Calculated properties

- SOCl₂/RuAl(110), clean surface, not dissociated, surface concentration 1.00E14 cm-2: r2SCAN+rVV10 (remark: partly dissociated, with a bond stretched by over 18%; at best metastable, as a reacted form is lower in r2SCAN+rVV10) shortest adsorbate–surface S–Al distance 2.57 Å, shortest adsorbate–surface Cl–Ru distance 2.37 Å, shortest adsorbate–surface O–Ru distance 2.09 Å, largest change in S-Cl bond length on adsorption 0.482 Å, largest change in S-O bond length on adsorption 0.101 Å